Calculated properties

SnSiSTe3, sheet | r2SCAN meta-GGA | density of states within about 0.4 eV of the Fermi level: 0.311 states/eV per atom
tetragonal InAgSe2 in P4/nmm, no. 129 | DFT (PBEsol) | density of states within about 0.4 eV of the Fermi level: 0.301 states/eV per atom
(100) orthorhombic PtIrGe2 surface in Pmn2_1, no. 31, 3.7 Å slab | rev-vdW-DF2 | density of states within about 0.4 eV of the Fermi level: 0.679 states/eV per atom
NbSSe, sheet | DFT (PBE) (remark: doubtful) | density of states within about 0.4 eV of the Fermi level: 0.687 states/eV per atom
rhombohedral TiZrN2 in R-3m, no. 166 | revTPSS | density of states within about 0.4 eV of the Fermi level: 0.370 states/eV per atom
monoclinic AlGa4N3P2 in Cm, no. 8 | r2SCAN meta-GGA | density of states within about 0.4 eV of the Fermi level: 0.036 states/eV per atom
monoclinic TiGeSi in C2/c, no. 15 | RPBE | density of states within about 0.4 eV of the Fermi level: 0.372 states/eV per atom
tetragonal Al5Ni2 in I4/mmm, no. 139 | r2SCAN meta-GGA | density of states within about 0.4 eV of the Fermi level: 0.323 states/eV per atom
monoclinic CaGeSi in Cm, no. 8, point defect Zn_Si, sublattice concentration 1/12 | r2SCAN meta-GGA (remark: doubtful: the average over energy may be far from the value at the Fermi level itself, and can even change the other way) | density of states within about 0.4 eV of the Fermi level: 0.135 states/eV per atom
hexagonal GaTaP in P-62m, no. 189, point defect As_P (next to 3 Ga and 6 Ta), 11.1% As doping | DFT (PBEsol) | density of states within about 0.4 eV of the Fermi level: 0.479 states/eV per atom
tetragonal Hf4CN2 in I-4m2, no. 119, point defect Sn_Hf (4-fold site), sublattice concentration 1/20 | DFT (PBE) | density of states within about 0.4 eV of the Fermi level: 0.444 states/eV per atom
NbTi3C4 in R-3m, P substituting for C (next to 3 Nb and 3 Ti), 25% P | DFT (PBE) | density of states within about 0.4 eV of the Fermi level: 0.345 states/eV per atom